- bare monoclinic HfO2(001), surface Hf atom (bonded to 5 O, and to 2 O of the adsorbate; 0.9 Å below the adsorbate-free surface's top heavy atom; one of 2 alike) beside reacted O3 (split into O2 (on Hf) and O (on Hf and O)), coverage 0.95 per nm²: r2SCAN ΔSCF on r2SCAN+rVV10 geometries (remark: its lab check passed, but had no case like this; the surface is metastable, as it has a lower form; its calibration, in a metal, may not carry over; other products may be lower; less sure for a transition metal in a compound) Hf 4f7/2 XPS binding energy referred to the vacuum level of the surface before adsorption and calibrated to a single measured peak 22.18 eV
- amorphous SiO2 after drying, with 1.4 free OH/nm² and exposed, strained Si centers, Hf atom (bonded to 4 N, and to O of the surface) of intact adsorbed Hf(NEtMe)4, θ = 0.69 nm⁻²: HSE06 ΔSCF on r2SCAN+rVV10 geometries (remark: its lab check passed, but had no case like this; one small patch, and a learned potential made the glass; the surface is metastable, as it has a lower form; its calibration, in a metal, may not carry over; at best metastable, as a reacted form is lower; less sure for a transition metal in a compound) Hf 4f7/2 XPS binding energy referred to the vacuum level of the surface before adsorption and calibrated to a single measured peak 21.62 eV